Q: What does r²SCAN give for the zinc tin oxide ZnSnO3 (R-3c)?
A: The EFG V_zz (O) is -8.56 ×10²¹ V/m², the EFG asymmetry parameter η at the O site is 0.55, the magnitude of the O quadrupole coupling constant is 5.30 MHz and the highest zero-field quadrupole resonance frequency of the O nuclei is 1.51 MHz.

Task: estimate the HSE06 result for NdSeCl (Pnma) (remark: 4f levels left out).
Answer: calculated band gap E_g 3.0 eV

Task: estimate the r²SCAN+rVV10 result for the manganese scandium indium telluride MnScInTe3 (P21/m).
Answer: 5p-projected electron count per In site in the occupied bands 1.1, 5s-projected electron count per Te site in the occupied bands 1.8, DOS-weighted average of E − E_VBM over occupied Te 5s states -11.45 eV, 5p-projected electron count per Te site in the occupied bands 4.6 and DOS-weighted average of E − E_VBM over occupied Te 5p states -2.96 eV

Task: estimate the r²SCAN+U result for BiFe(BO3)2 (R-3).
Answer: EFG V_zz (B) 3.16 ×10²¹ V/m², EFG asymmetry parameter η at the B site 0.00, magnitude of the B quadrupole coupling constant 3.10 MHz, highest zero-field quadrupole resonance frequency of the B nuclei 1.55 MHz, EFG V_zz (O) -6.66 ×10²¹ V/m² and EFG asymmetry parameter η at the O site 0.42

Q: What does r²SCAN+SOC give for Ni3RhIr intermetallic (P-1)?
A: The magnetic anisotropy constant K is 8.96 MJ/m³, the MCA energy is 0.68 meV per magnetic atom, the magnetic anisotropy field H_K is 32 T, the magnetic hardness parameter is 4.79, the upper limit of the energy product is 98 kJ/m³ and the spin magnetization is 0.70 T.

Q: What does r²SCAN give for Dy3NiGaSe7 (P63)?
A: The mean atomic spin moment of nickel including its induced spin density is 1.9 μB.

Q: What does r²SCAN give for HfZr3Fe8 intermetallic (R3m)?
A: The net spin moment is 1.2 Bohr magnetons per atom.

Q: What does r²SCAN give for the hafnium palladium copper arsenide Hf3Pd2Cu2As4 (Pm)?
A: The Hf 5d partial density of states at the Fermi level per eV per Hf atom is 0.78, the Pd 4d partial density of states at the Fermi level per eV per Pd atom is 0.24, the Cu 3d partial density of states at the Fermi level per eV per Cu atom is 0.095, the As 4s partial density of states at the Fermi level per eV per As atom is 0.016 and the As 4p partial density of states at the Fermi level per eV per As atom is 0.15.

Q: What does HSE06 give for SmV2O6(IO3) (Pbcm) (remark: 4f levels left out)?
A: The calculated smallest direct gap is 3.90 eV, the bandgap calculated with spin–orbit coupling (SOC) is 3.85 eV and the calculated SOC-corrected minimum direct gap is 3.90 eV.

Q: What does r²SCAN give for LaMn2Al10 (Cmcm)?
A: The 3p-projected electron count per Al site in the occupied bands is 2.2 and the occupied Al 3p band center relative to the Fermi level is -3.93 eV.

Q: What does r²SCAN+rVV10 give for C15H16F3NO4 (P-1)?
A: The calculated smallest direct gap is 2.74 eV.

Task: estimate the r²SCAN result for MgRh2O4 (Pnma).
Answer: electron density-of-states effective mass 1.6 m0, effective density of states for electrons at room temperature 5.1e+19 cm⁻³, energy distance from the lowest conduction band to the next 0.23 eV, hole mass 7.8 m0, DOS effective mass m*_DOS (holes) 17 m0 and effective density of states in the valence band at room temperature 1.8e+21 cm⁻³